Simulation summary

- Rb₂AgFeCl₆ (R3̄m): r2SCAN+U+rVV10 magnetic moment per atom 0.00 μB/atom